Computed values

According to RPBE//rev-vdW-DF2, cleavage of bromine from surface-bound SiBrI3, with SiI3 and Br both staying adsorbed, on tetragonal MoSi2(112) terminated by silicon (remark: not checked against measurements) has a reaction energy (each species adsorbed separately) of -1.60 eV. At the r2SCAN+rVV10//rev-vdW-DF2 level, the dissociation of adsorbed Ta(CO)2 into adsorbed Ta(CO) and CO on the Al-terminated Al3Ta(110) surface (remark: this method puts whole depositions too far uphill) shows a reaction energy (each species adsorbed separately) of 1.00 eV. At the r2SCAN+rVV10 level, the reaction Ge (adatom) + Si (top layer) → Ge (top layer) + Si (adatom) (an adatom's exchange into the top layer) on clean Si0.75Ge0.25(001)-(2×1) with a_in-plane = a_Si (ε = −1.0%) (surface cell area 2.36 nm²) (remark: not checked against measurements; one random arrangement of the alloy) shows a reaction energy of 0.27 eV. According to r2SCAN+rVV10, the reaction O-H* + Ru(tmm)(CO)3 → O-Ru(CO)3(tmm·H)* (Ru(tmm)(CO)3 = tricarbonyl(trimethylenemethane)ruthenium) at a full inhibitor layer of butylphosphonic acid (bound by BuPO3H2 + OH* → PC4H10O3* + H2O; 1.4 per nm²), less one molecule per cell, on amorphous WO3, OH coverage 4.1 nm⁻² (native WOx model) (1.46 nm² surface unit cell) (remark: not checked against measurements; one patch of a glass that a learned potential made) has a reaction energy (from the separated reactants to the adsorbed products) of -1.43 eV. According to rev-vdW-DF2, *CHCHCCH → *CHCCHC + *H over Ru(10-11) (remark: not checked against measurements) has a reaction energy (each species adsorbed separately) of -0.31 eV. At the rev-vdW-DF2//r2SCAN+rVV10 level, the reaction HfCp2Cl2 → Hf(C5H5)2Cl* + Cl* (HfCp2Cl2 = dichlorobis(cyclopentadienyl)hafnium) on amorphous HfO2 film surface with an areal OH density of 6.7/nm² (1.19 nm² surface unit cell) (remark: not checked against measurements; one patch of a glass that a learned potential made) shows a reaction energy (from the separated reactants to the adsorbed products) of -1.10 eV. According to r2SCAN+rVV10, the reaction SiMe3(NHSiMe3) → Si2C5H16N* + CH3* (SiMe3(NHSiMe3) = hexamethyldisilazane) on W(110) (clean surface) (1.13 nm² surface unit cell) (remark: not checked against measurements) has a reaction energy (from the separated reactants to the adsorbed products, with the surface annealed) of -2.32 eV. At the RPBE//rev-vdW-DF2 level, *CH2COH → *CHCOH + *H over Ni(111) (remark: not checked against measurements) shows a reaction energy (each species adsorbed separately) of -0.53 eV. At the rev-vdW-DF2 level, the reaction HCOOH* + Cl* → HCOO* + HCl* on Rh(111) precovered with 6.0 Cl per nm² (1.01 nm² cell) (remark: not checked against measurements) shows a reaction energy (each species adsorbed separately) of 0.42 eV. At the rev-vdW-DF2//r2SCAN+rVV10 level, the reaction NH2* + Hacac → acac* + NH3 (Hacac = acetylacetone (enol)) on AlN(0001) slab in which three of every four top aluminum atoms carry NH2 and the fourth carries NH3 (1.00 nm² surface unit cell) (remark: not checked against measurements; the polar slab has an unscreened field) shows a reaction energy (from the separated reactants to the separated products) of 0.76 eV. At the optB88-vdW//rev-vdW-DF2 level, the surface reaction Al(C2H5)Br_ads → AlBr_ads + C2H5_ads at the Al/Sc-terminated (111) surface of Al3Sc (remark: this method puts whole depositions too far uphill) shows a reaction energy (each species adsorbed separately) of 0.38 eV. At the optB88-vdW//r2SCAN+rVV10 level, the reaction SiMe3(NMe2) → SiMe3* + NMe2* (SiMe3(NMe2) = (dimethylamino)trimethylsilane) on bare TiN(100) (1.16 nm² cell) (remark: not checked against measurements) shows a reaction energy (from the separated reactants to the adsorbed products) of -0.42 eV. According to rev-vdW-DF2//r2SCAN+rVV10, the reaction N-H* + RuCp2 → N-Ru(C5H5)* + CpH (RuCp2 = bis(cyclopentadienyl)ruthenium) on amorphous Si3N4 film surface with NH2 and NH site densities of 4.3 and 4.3 nm⁻², respectively (1.16 nm² surface unit cell) (remark: not checked against measurements; its edge-sharing tetrahedra may be unusually reactive; one patch of a glass that a learned potential made; the slab has a lower form) has a reaction energy (from the separated reactants to the adsorbed products) of 0.98 eV, a reaction energy (from the separated reactants to the separated products) of 1.85 eV and a desorption energy of the gaseous product of 0.87 eV. At the rev-vdW-DF2//r2SCAN+rVV10 level, the reaction MoCl5 → MoCl4* + Cl* at a full inhibitor layer of (dimethylamino)trimethylsilane (bound by SiMe3(NMe2) → SiC5H14N* + ½ H2; 2.0 per nm²) on Mo(110) (clean surface) (1.54 nm² surface unit cell) (remark: not checked against measurements; the inhibitors move aside, over an unknown barrier) shows a reaction energy (from the separated reactants to the adsorbed products) of -6.03 eV. At the optB88-vdW//rev-vdW-DF2 level, the reaction Ni(tmeda)Cl2* → NiCl2* + tmeda* on Al/Ni-terminated NiAl(110) (tmeda: tetramethylethylenediamine) (remark: this method puts whole depositions too far uphill) shows a reaction energy (each species adsorbed separately) of -0.79 eV. According to ωB97M-V//r2SCAN+rVV10, the reaction O-H* + PH2(tBu) → O-PH2* + isobutane (PH2(tBu) = (tert-butyl)phosphine) on methyl-terminated amorphous SiO2 with residual OH (2.8 Si-CH3 and 1.4 OH per nm²), a model of SiOCH (1.45 nm² surface unit cell) (remark: not checked against measurements; one patch of a glass that a learned potential made; the slab may have a lower form) has a reaction energy (from the separated reactants to the separated products) of -0.39 eV.